First-principles data

* hexagonal lanthanum sesquioxide, point defect F_{O}, charge 0, spin 1/2, on the O site with 6 La at a mean 2.73 Å, about C3v symmetry, nucleus: La with 6 O at 2.33 to 2.79 Å and 1 F at 2.79 Å, 3.73 Å from the atom with the most spin, mean of 3 alike: DD-PBE0 on HSE06 geometries (remark: hardly checked against measurements for such a metal; this charge is never the stable one; the defect's images may have set the spin's place; the orbital term is left out, and may be large; the isotropic part lacks core polarization) isotropic HFCC for lanthanum-139 -13.3 MHz, axial component T of the ¹³⁹La A-tensor (A∥ = a_iso + 2T) 2.85 MHz